When ordered Ge0.5Si0.5O2 (C222_1) is calculated with WC, the computed largest eigenvalue gap in the neighborhood of the Fermi level is 4.410 eV and the computed HOMO-LUMO gap is 4.410 eV.
When the (100) surface of Mg3Zn2O5 (C2/m) (8.6 Å film) is calculated with SevenNet-0 (machine-learned potential), the surface energy σ is 2.3 J/m2.